First-principles data

When a (100) film of Y2Mo2Ge2C (about 9 Å thick (on the ordered crystal's own axes)) is calculated with r²SCAN, the electron work function is 3.43 eV.
When the (010) surface of Na6MgSn2 (space group C2/m) (d_slab = 10.9 Å) is calculated with SOGGA, the electron work function is 3.23 eV.
When the (10-10) surface of PtPd3Te8 (space group P-3m1) (d_slab = 7.0 Å) is calculated with GGA-PBEsol, the electron work function is 4.78 eV.
When the (101) surface of Ta5Mo4Ni (space group P4/mmm) (d_slab = 9.4 Å) is calculated with HSE12s, the electron work function is 3.52 eV.
When the (10-10) surface of CrRh5 (space group P-62m) (d_slab = 8.0 Å) is calculated with r2SCAN+rVV10, the electron work function is 4.54 eV.
We ran r²SCAN on a thin (101)-oriented layer of Hf3Zn2In (~12 Å thick ({301} of the parent tetragonal lattice)) and found that its electron work function is 4.07 eV.
When the (100) surface of CaPdPtGe2 (space group I-4m2) (d_slab = 4.3 Å) is calculated with HSE, the electron work function is 3.95 eV.
When the (110) surface of MnFePtNi3 (space group P4mm) (5.6 Å film) is calculated with GGA-PBEsol, the electron work function is 4.90 eV.
We ran TASK on a 2D slab of TiSn2TaS8 and found that its electron work function is 5.65 eV.
When the (100) surface of Nb3Ge2 (space group P4/mbm) (13.6 Å film) is calculated with optB88-vdW, the electron work function is 4.47 eV.
When the (10-10) surface of Au6GeBi2 (space group P-3m1) (10.1 Å film) is calculated with GGA-PBEsol, the electron work function is 4.68 eV.
When the (110) surface of RhNiZn2 (space group Fm-3m) (d_slab = 6.2 Å) is calculated with r²SCAN, the electron work function is 4.73 eV.